First-principles data

We ran HSE06 on r2SCAN geometries on GaAs (F-43m) with Se on 6.25% of the As sites (1.4×10²¹ cm⁻³) (periodic array of neutral dopants, at the undoped r2SCAN lattice, no spin-orbit coupling) (remark: this method missed its lab check) and found that its rise of the absorption edge (undoped host with as many electrons in rigid bands) is 0.907 eV, its optical effective mass (undoped host with as many electrons in rigid bands) is 0.235 m_e and its unscreened plasma energy (undoped host with as many electrons in rigid bands) is 2.84 eV.
When GaAs (F-43m) with Si replacing 3.12% of the Ga atoms (6.9×10²⁰ cm⁻³) (periodic array of neutral dopants, at the undoped r2SCAN lattice, no spin-orbit coupling) is calculated with HSE06 on r2SCAN geometries (remark: this method missed its lab check; the sampled k-points may miss some valleys), the rise of the absorption edge (undoped host with as many electrons in jellium) is 0.771 eV, the optical effective mass (undoped host with as many electrons in jellium) is 0.194 m_e and the unscreened plasma energy (undoped host with as many electrons in jellium) is 2.21 eV.
We ran TASK on r2SCAN geometries on C2/m β-Ga2O3 with 2.5% Hf substitution on the Ga sublattice (9.5×10²⁰ dopants/cm³) (periodic array of neutral dopants, site beside 6 O, at the undoped r2SCAN lattice, no spin-orbit coupling) (remark: the same calculation in HSE06 missed its lab check) and found that its rise of the absorption edge (undoped host with as many electrons in rigid bands) is 0.982 eV, its optical effective mass (undoped host with as many electrons in rigid bands) is 0.438 m_e and its unscreened plasma energy (undoped host with as many electrons in rigid bands) is 1.73 eV.
When Ge (Fd-3m) with Al on 3.12% of the Ge sites (1.4×10²¹ cm⁻³) (periodic array of neutral dopants, at the undoped r2SCAN lattice, no spin-orbit coupling, conduction band edge taken at L) is calculated with TASK on r2SCAN geometries (remark: the same calculation in HSE06 missed its lab check), the rise of the absorption edge (undoped host with as many holes in jellium) is 0.988 eV, the optical effective mass (undoped host with as many holes in jellium) is 0.299 m_e and the unscreened plasma energy (undoped host with as many holes in jellium) is 2.51 eV.
When InP (F-43m) with Sn replacing 3.12% of the In atoms (6.1×10²⁰ cm⁻³) (periodic array of neutral dopants, at the undoped r2SCAN+rVV10 lattice, no spin-orbit coupling) is calculated with DFT (r2SCAN) (remark: the same calculation in HSE06 missed its lab check; the sampled k-points may miss some valleys), the rise of the absorption edge (undoped host with as many electrons in jellium) is 0.985 eV, the optical effective mass (undoped host with as many electrons in jellium) is 0.270 m_e and the unscreened plasma energy (undoped host with as many electrons in jellium) is 1.77 eV.
When InAs (F-43m) with 6.25% of the As atoms replaced by Si (1.1×10²¹ cm⁻³) (periodic array of neutral dopants, at the undoped r2SCAN+rVV10 lattice, no spin-orbit coupling) is calculated with HSE06 on r2SCAN geometries (remark: this method missed its lab check), the rise of the absorption edge is 0.579 eV, the optical effective mass of the holes is 0.459 m_e and the unscreened plasma energy is 1.83 eV.
When GaAs (F-43m) with Si replacing 3.7% of the Ga atoms (8.1×10²⁰ cm⁻³) (periodic array of neutral dopants, at the undoped r2SCAN lattice, no spin-orbit coupling) is calculated with DFT (r2SCAN) (remark: the same calculation in HSE06 missed its lab check), the rise of the absorption edge (undoped host with as many electrons in rigid bands) is 0.826 eV, the optical effective mass (undoped host with as many electrons in rigid bands) is 0.204 m_e and the unscreened plasma energy (undoped host with as many electrons in rigid bands) is 2.34 eV.
When bulk SnO2 (P42/mnm) in which Ta substitutes for 6.25 mol% of the Sn (dopant density 1.7×10²¹ cm⁻³) (periodic array of neutral dopants, at the undoped r2SCAN lattice, no spin-orbit coupling) is calculated with HSE06 on r2SCAN geometries (remark: this method missed its lab check), the rise of the absorption edge (undoped host with as many electrons in rigid bands) is 1.856 eV, the optical effective mass (undoped host with as many electrons in rigid bands) is 0.430 m_e and the unscreened plasma energy (undoped host with as many electrons in rigid bands) is 2.35 eV.